Computed values

Within MACE-MPA-0 (machine-learned potential), a (100)-oriented surface of SnHfO4 (space group Cmmm) (film 13.5 angstroms in thickness) is found to have an E_surf of 0.87 J/m².
A (100)-oriented surface of GaAl2N2As (space group I-4m2) (film 10.1 angstroms in thickness) was studied in r2SCAN (remark: doubtful: it includes the strain energy of another functional's geometry), where its E_surf equals 0.84 J/m².
A (001)-oriented surface of Au3Bi (space group Pmmn) (film 12.3 angstroms in thickness) was studied in LDA (remark: doubtful: it includes the strain energy of another functional's geometry), where its E_surf equals 0.58 J/m².
Within AM05, a (100)-oriented surface of Y2AlSnGe2 (space group C2/m) (film 20.8 angstroms in thickness) (remark: doubtful: it includes the strain energy of another functional's geometry) is found to have an E_surf of 1.21 J/m².
A (11-20)-oriented surface of InGaN2 (space group P3m1) (film 8.4 angstroms in thickness) was studied in PBEsol, where its E_surf equals 1.40 J/m².
A (0001)-oriented surface of TaGe2 (space group P6_222) (film 9.0 angstroms in thickness) was studied in PBE (remark: doubtful: it includes the strain energy of another functional's geometry), where its E_surf equals 1.73 J/m².
A (100)-oriented surface of Sr4Bi2O (space group I4/mmm) (film 5.1 angstroms in thickness) was studied in PBEsol (remark: doubtful: it includes the strain energy of another functional's geometry), where its E_surf equals 0.70 J/m².
A (10-11)-oriented surface of RhCo (space group R-3m) (film 9.0 angstroms in thickness) was studied in PBEsol, where its E_surf equals 2.53 J/m².
Within PBEsol, a (100)-oriented surface of YNbO4 (space group P2_1) (film 5.2 angstroms in thickness) (remark: doubtful: it includes the strain energy of another functional's geometry) is found to have an E_surf of 0.99 J/m².
A (111)-oriented surface of L12 Ni3Fe (film 8.2 angstroms in thickness) was studied in PBE, where its E_surf equals 1.99 J/m².
Within PBEsol, a (010)-oriented surface of lautite (CuAsS) (film 7.5 angstroms in thickness) is found to have an E_surf of 0.51 J/m².
Within PET-MAD-S 1.6 (machine-learned potential), the (11-20) surface of GeSiC2 (space group R3m) (6.3 Å film) is found to have an E_surf of 2.04 J/m².
Within r2SCAN, a (110)-oriented surface of Pb2MgSeTe2 (space group I4mm) (film 12.6 angstroms in thickness) is found to have an E_surf of 0.17 J/m².
A (100)-oriented surface of W2MoGe2Si4 (space group Fmm2) (film 9.2 angstroms in thickness) was studied in PET-OMAD-S (machine-learned potential), where its E_surf equals 1.99 J/m².
A (110)-oriented surface of TiMo6 (space group C2/m) (film 8.6 angstroms in thickness) was studied in PET-OMat-S (machine-learned potential), where its E_surf equals 2.94 J/m².
Within optB88-vdW, a (001)-oriented surface of RuAl (space group P2_13) (film 4.8 angstroms in thickness) (remark: doubtful: it includes the strain energy of another functional's geometry) is found to have an E_surf of 1.99 J/m².